DFT results

PBEsol run on V5Cr [P63/mmc], (10-10) surface, 12.8 Å film finished: surface energy = 2.82 J/m2
r2SCAN+D3(BJ) run on SrZnO2 [P3121], (10-10) surface, 6.5 Å film finished: surface energy = 1.22 J/m2
HSE06 run on Ni₂AuAgSn₄ [C2/m], (0 1 0) surface, thickness t = 8.2 Å (remark: doubtful: it includes the strain energy of another functional's geometry) finished: surface energy = 1.04 J/m2
HSE06 run on La2Rh2Pd [P4/mbm], (101) surface, 6.9 Å film (remark: doubtful: it includes the strain energy of another functional's geometry) finished: surface energy = 0.97 J/m2
HISS run on In₂AlSb₃ [Cmc2₁], (1 0 0) surface, thickness t = 8.9 Å (remark: doubtful: it includes the strain energy of another functional's geometry) finished: surface energy = 0.37 J/m2
LDA run on TiNb [Pm-3m], (1 1 0) surface, thickness t = 4.6 Å (remark: doubtful: it includes the strain energy of another functional's geometry) finished: surface energy = 2.22 J/m2
BEEF-vdW run on AgCuIn2Bi2 [F222], (110) surface, 4.8 Å film (remark: doubtful: it includes the strain energy of another functional's geometry) finished: surface energy = 0.31 J/m2
r²SCAN run on Fe2Co4CGe2 [I4/mmm], (101) surface, 16.5 Å film (remark: doubtful: it includes the strain energy of another functional's geometry) finished: surface energy = 0.93 J/m2
PBEsol run on YRuO₄ [P2₁/c], (0 0 1) surface, thickness t = 10.8 Å finished: surface energy = 1.11 J/m2
r²SCAN run on Mg₅Pd₆Sn [P2/m], (0 0 1) surface, thickness t = 6.6 Å finished: surface energy = 1.24 J/m2
PET-OMAD-S (machine-learned potential) run on Sc3RuPt2 [P4/mmm], (110) surface, 7.0 Å film finished: surface energy = 1.63 J/m2
PBEsol run on Ba₂PoMnO₆ [Fm-3m], (1 1 0) surface, thickness t = 5.8 Å (remark: not the ground state) finished: surface energy = 0.89 J/m2
MACE-MPA-0 (machine-learned potential) run on ordered Ba₀.₂₅Ca₀.₇₅Se [P4/mmm], (1 1 0) surface, thickness t = 12.2 Å finished: surface energy = 0.25 J/m2
PBEsol run on ZrNb₂N [P4/nmm], (1 0 0) surface, thickness t = 6.6 Å finished: surface energy = 2.62 J/m2
r²SCAN run on Zr₄N₅ [C2/m], (0 0 1) surface, thickness t = 13.6 Å finished: surface energy = 1.42 J/m2
r²SCAN run on Rh₂AgZn₃ [P4/mmm], (1 0 1) surface, thickness t = 11.5 Å finished: surface energy = 1.81 J/m2
r²SCAN run on TiPtAu [I4mm], (110) surface, 7.1 Å film finished: surface energy = 1.53 J/m2
LDA run on NbAuAl [P-6m2], (11-20) surface, thickness t = 8.7 Å (remark: doubtful: it includes the strain energy of another functional's geometry) finished: surface energy = 2.10 J/m2
PBEsol run on Mo₂PtPd₆ [C2/m], (0 0 1) surface, thickness t = 11.6 Å finished: surface energy = 2.64 J/m2
WC run on WNi₂ [P6/mmm], (10-10) surface, thickness t = 14.0 Å (remark: doubtful: it includes the strain energy of another functional's geometry) finished: surface energy = 3.00 J/m2
SevenNet-l3i5 (machine-learned potential) run on La₃CrAl₃Ge₂ [P-62m], (10-10) surface, thickness t = 6.2 Å finished: surface energy = 0.80 J/m2
optB88-vdW run on LiBa₂RuO₆ [Fm-3m], (1 1 0) surface, thickness t = 5.6 Å (remark: doubtful: it includes the strain energy of another functional's geometry) finished: surface energy = 0.96 J/m2
r²SCAN run on PdAgSn₂ [P-3m1], (11-20) surface, thickness t = 10.4 Å finished: surface energy = 0.86 J/m2
LDA run on ScCoH₃ [Cmcm], (1 0 0) surface, thickness t = 3.4 Å finished: surface energy = 1.84 J/m2
PBEsol run on MgGa₂Al₂ [I4/mmm], (1 0 0) surface, thickness t = 8.2 Å finished: surface energy = 0.87 J/m2
PBEsol run on Ra₂TeF₂ [I4/mmm], (1 0 0) surface, thickness t = 8.9 Å finished: surface energy = 0.69 J/m2
r2SCAN+D3(BJ)-ATM run on IrP2 [P21/c], (010) surface, 8.7 Å film finished: surface energy = 2.12 J/m2
PET-OMAD-S (machine-learned potential) run on CaAgBi [P63mc], (10-10) surface, 16.7 Å film finished: surface energy = 0.84 J/m2
r2SCAN+SOC run on SrLaCu₂As₂ [P-3m1], (11-20) surface, thickness t = 4.2 Å (remark: doubtful: it includes the strain energy of another functional's geometry) finished: surface energy = 1.08 J/m2
HSE06 run on Rh5Zn4Si [P4/mmm], (101) surface, 5.8 Å film (remark: doubtful: it includes the strain energy of another functional's geometry) finished: surface energy = 2.12 J/m2
r²SCAN run on MgAg₂Cu [I-4m2], (1 0 0) surface, thickness t = 7.9 Å finished: surface energy = 1.08 J/m2
r2SCAN+SOC run on Mg₂In₇ [P-31m], (0001) surface, thickness t = 7.3 Å finished: surface energy = 0.54 J/m2